Computed values

## monoclinic Ba4AsSeBr2 (No. 10)
r²SCAN+rVV10 results
heat of formation: -2.0 eV per atom